monoclinic Rb$_2$KNa$_3$F$_6$ in C2
functional: r2SCAN+D3(BJ)
remark: doubtful: it includes the strain energy of another functional's geometry
alloy formation enthalpy from the Immm parent compounds RbNa$_2$F$_3$ and RbK$_2$F$_3$: 17.08 meV atom⁻¹

rhombohedral CsGeF$_3$ in R3c
functional: HSE06
calculated band gap: 5.49 eV

monoclinic Mo$_5$Al in P2/m
functional: PET-MAD-S 1.6 (machine-learned potential)
volume: 15.4 Å3/atom

monoclinic W$_7$Cu in C2/m
functional: PBEsol
ρ(300 K): 15.6 micro-ohm cm

orthorhombic TiRu$_2$IrAl$_2$ in Cmmm
functional: PBEsol
wavenumber of the lowest-lying optical phonon at the Brillouin zone centre (negative if imaginary): 122.4 cm-1
λ$_e$-ph: 0.225
electron mean free path at 300 K: 17.54 nm

cubic TiV$_2$Mo in F$\bar{4}$3m
functional: PET-OMat-S (machine-learned potential)
wavenumber of the lowest-lying optical phonon at the Brillouin zone centre (negative if imaginary): 164.1 cm-1

HgPbS2 in P-4m2, at 0.5 GPa
functional: HSE06
calculated direct band gap: 1.645 eV

tetragonal LiNaGa$_2$S$_4$ in I$\bar{4}$
functional: r²SCAN
electron effective mass m*: 0.35 mₑ

triclinic AgSnF$_6$ in P$\bar{1}$
functional: PBEsol
density of states within about 0.2 eV of the Fermi energy: 0.597 states/eV per atom

hexagonal Mg$_3$Sc$_3$Au$_2$ in P$\bar{6}$2m, with the lattice vectors of Mg$_3$Sc$_3$Rh$_2$
functional: optB88-vdW
density of states within about 0.2 eV of the Fermi energy: 0.795 states/eV per atom

orthorhombic LaCu$_4$Ga in Cmmm
functional: r²SCAN
ρ(300 K): 19.9 micro-ohm cm

ScTiP in P4/nmm
functional: HSEsol
calculated band gap: 0.00 eV

monoclinic CaZrHf$_2$O$_7$ in C2, (001) biaxial strain, ε = +2%
functional: revM06
calculated direct band gap: 7.743 eV

orthorhombic Eu$_2$Ag$_2$Al in Immm
functional: r²SCAN
remark: without LO-TO splitting
ω$_{max}$(Γ): 244 cm-1

monoclinic HfSn$_2$Se$_6$ in C2/m, with the lattice vectors of TiSn$_2$Se$_6$
functional: vdW-DF-cx
density of states within about 0.2 eV of the Fermi energy: 0.173 states/eV per atom

rhombohedral Ga$_5$N$_2$P$_3$ in R3m
functional: HISS
remark: doubtful: the gap is so narrow that the bands may be inverted
m$_h$* (harmonic average over directions): 0.265 mₑ

tetragonal La$_3$Ga in I4/mmm
functional: AM05
E$_{form}$: -0.27 eV atom⁻¹

tetragonal Sr$_2$AlBiO$_6$ in I4/m
functional: r²SCAN
remark: doubtful
m$_h$* (harmonic average over directions): 1.288 mₑ

Fr2LuInI6 in Fm-3m
functional: SOGGA11
wavenumber of the lowest-lying optical phonon at the Brillouin zone centre (negative if imaginary): -53.90 cm-1
mean clamped-ion dielectric constant: 2.866
polarization-averaged long-wavelength refractive index: 1.693
double refraction (n$_e$ − n$_o$): 0.000

Sr2Rh in Fm-3m
functional: PBEsol
B$_0$: 35 GPa

monoclinic In$_4$AlSb$_2$P$_3$ in Cm
functional: PBEsol
volume: 27.6 Å3/atom

Ti2FeH2 in I4/mmm
functional: r²SCAN
volume: 9.4 Å3/atom

cubic MnSn in P2$_1$3
functional: optB86b-vdW
density of states within about 0.2 eV of the Fermi energy: 0.952 states/eV per atom
spin polarization ratio near the Fermi energy: -46.47 %
max. atomic spin moment m$_s$: 3.106 μB

BaAg2GeSSe3 in P1, -1% uniaxial strain along [100]
functional: PBEsol
wavenumber of the lowest-lying optical phonon at the Brillouin zone centre (negative if imaginary): 30.03 cm-1

tetragonal Zr$_2$NiAs$_4$ in P$\bar{4}$m2
functional: OFR2
E$_{form}$: -0.87 eV atom⁻¹

monoclinic CaGe$_2$O$_5$
functional: PBEsol
remark: without LO-TO splitting
ω$_{max}$(Γ): 841 cm-1

NiCuIn in F-43m
functional: HSE06
C44: 9.11 GPa
Poisson's ratio ν$_H$ in the Hill approximation: 0.446
longitudinal wave speed c$_L$ in a polycrystal: 3.723 km s⁻¹
transverse elastic wave velocity in the polycrystal: 1.165 km s⁻¹
θ$_D$ from the mean sound velocity: 154.7 K

Ni3S2 in R32
functional: PBEsol
ρ(300 K): 15.7 micro-ohm cm

CaRuO4 in I41/a, +1% biaxial strain in the (001) plane, other dimensions held
functional: r²SCAN
wavenumber of the lowest-lying optical phonon at the Brillouin zone centre (negative if imaginary): 79.92 cm-1

cubic TaNi$_2$Ga in Fm$\bar{3}$m, with the lattice vectors of HfNi$_2$Ga
functional: r²SCAN
density of states within about 0.2 eV of the Fermi energy: 0.532 states/eV per atom
average Fermi velocity: 3.931 10⁵ m/s
max. atomic spin moment m$_s$: 0.000 μB

monoclinic ordered Ba$_{0.5}$Ca$_{0.5}$N$_6$ in Pm
functional: r²SCAN
volume: 14.6 Å3/atom

rhombohedral LiMgP in R$\bar{3}$m
functional: TASK
electron effective mass m*: 0.31 mₑ